amorphous Ga2O3, O atom (bonded to 3 Ga; 3.69 Å from the defect) at interstitial H (charge +1; as a hydroxyl; nearest metals Ga at 2.4 Å, Ga at 2.5 Å, Ga at 2.5 Å, Ga at 2.6 Å and Ga at 3.0 Å) / r2SCAN (remark: such values missed their lab check; a learned potential made the glass) / quadrupole coupling C_Q of ¹⁷O 5.88 MHz / field-gradient asymmetry η 0.08
In-Zn-O in the amorphous phase (In:Zn at. ratio 1:5), O atom (bonded to 1 In and 2 Zn at 1.93 to 2.02 Å), quenched sample no. 3, free of defects / r2SCAN (remark: such values missed their lab check; a learned potential made the glass) / quadrupole coupling C_Q of ¹⁷O 4.26 MHz / field-gradient asymmetry η 0.38
amorphous In2O3, O atom (bonded to 3 In at 2.11 Å), quenched sample no. 6, free of defects / HSE06 on r2SCAN geometries (remark: such values missed their lab check; a learned potential made the glass) / quadrupole coupling C_Q of ¹⁷O 6.29 MHz
amorphous In-Ga-Zn oxide (In:Ga:Zn = 1:4:1), O atom (of a hydroxyl; neighbours Ga at 1.93 Å (which has 5 O), Zn at 1.99 Å (3 O), In at 2.45 Å (5 O); H at 0.999 Å; 1.0 Å from the defect) at interstitial H (charge -1; as a hydroxyl; nearest metals Ga at 2.4 Å, Zn at 2.5 Å, Ga at 2.8 Å, In at 2.8 Å and Zn at 3.0 Å) / HSE06 on r2SCAN geometries (remark: such values missed their lab check; a learned potential made the glass; metals trap two of the electrons, and in HSE06 such forms are almost never as stable as charge +1; the sign means little, as η is near 1) / quadrupole coupling C_Q of ¹⁷O 4.70 MHz / field-gradient asymmetry η 0.95
a-InGaZnO (In:Ga:Zn = 1:3:6), O atom (bonded to 1 In and 3 Zn; 3.39 Å from the defect) at an O vacancy holding one H (charge +1; as H on metal; the missing O was bonded to 1 Ga and 3 Zn; nearest metals Ga at 1.7 Å, Zn at 2.0 Å, Zn at 2.1 Å, Zn at 2.6 Å and Zn at 3.4 Å) / LAK on r2SCAN geometries (remark: such values missed their lab check; a learned potential made the glass) / quadrupole coupling C_Q of ¹⁷O 0.84 MHz
Ga-Zn-O in the amorphous phase (Ga:Zn at. ratio 1:5), O atom (neighbours Ga at 1.81 Å (which has 3 O), Zn at 1.93 Å (4 O), Zn at 1.98 Å (4 O); 2.87 Å from the defect) at an O vacancy holding one H (charge +1; as H on metal; the missing O was bonded to 1 Ga and 3 Zn; nearest metals Zn at 1.9 Å, Ga at 2.0 Å, Zn at 2.0 Å, Zn at 2.4 Å and Zn at 3.1 Å) / r2SCAN (remark: such values missed their lab check; a learned potential made the glass) / quadrupole coupling C_Q of ¹⁷O 5.08 MHz / field-gradient asymmetry η 0.13
In-Zn-O in the amorphous phase (In:Zn at. ratio 1:3), O atom (bonded to 2 In and 2 Zn; 2.74 Å from the defect) at an O vacancy with one H 4.1 Å away (charge -1; as H on metal; the missing O was bonded to 1 In and 3 Zn; the metals nearest to the vacant site are In at 1.4 Å, Zn at 1.8 Å, Zn at 2.1 Å, Zn at 2.7 Å and Zn at 3.3 Å) / r2SCAN (remark: such values missed their lab check; a learned potential made the glass; it may ionize in a larger cell; metals trap two of the electrons, and in HSE06 such forms are almost never as stable as charge +1; the sign means little, as η is near 1) / quadrupole coupling C_Q of ¹⁷O 1.98 MHz / field-gradient asymmetry η 0.99
a-InGaZnO (In:Ga:Zn = 2:1:1), O atom (bonded to 3 In and 1 Ga; 2.63 Å from the defect) at an O vacancy holding one H (charge +1; as H on metal; the missing O was bonded to 3 In and 1 Zn; nearest metals In at 2.0 Å, Zn at 2.0 Å, In at 2.3 Å, In at 2.4 Å and Ga at 3.2 Å) / HSE06 on r2SCAN geometries (remark: such values missed their lab check; a learned potential made the glass) / quadrupole coupling C_Q of ¹⁷O -2.51 MHz
In-Ga-O in the amorphous phase (In:Ga at. ratio 2:1), O atom (bonded to 1 In and 2 Ga at 1.85 to 2.15 Å), quenched sample no. 3, free of defects / r2SCAN (remark: such values missed their lab check; a learned potential made the glass) / quadrupole coupling C_Q of ¹⁷O 3.06 MHz / field-gradient asymmetry η 0.75
a-InGaZnO (In:Ga:Zn = 2:3:1), O atom (bonded to 1 In and 2 Ga at 1.86 to 2.24 Å), quenched sample no. 6, free of defects / HSE06 on r2SCAN geometries (remark: such values missed their lab check; a learned potential made the glass; the sign means little, as η is near 1) / quadrupole coupling C_Q of ¹⁷O 6.55 MHz
In-Zn-O in the amorphous phase (In:Zn at. ratio 2:1), O atom (bonded to 4 In; 3.65 Å from the defect) at an O vacancy holding one H (charge +1; as H on metal; the missing O was bonded to 1 In and 2 Zn; nearest metals Zn at 1.9 Å, In at 1.9 Å, Zn at 2.4 Å, In at 3.4 Å and In at 3.5 Å) / LAK on r2SCAN geometries (remark: such values missed their lab check; a learned potential made the glass) / quadrupole coupling C_Q of ¹⁷O 1.98 MHz
a-InGaZnO (In:Ga:Zn = 4:1:1), O atom (bonded to 1 In, 1 Ga and 1 Zn at 1.83 to 2.13 Å), quenched sample no. 6, free of defects / r2SCAN (remark: such values missed their lab check; a learned potential made the glass) / quadrupole coupling C_Q of ¹⁷O -3.96 MHz / field-gradient asymmetry η 0.80